rock-salt BaS [Fm3̄m] by DFT-PBE -> calculated electronic band gap 2.19 eV [measured: band gap 3.8 eV (rock salt)]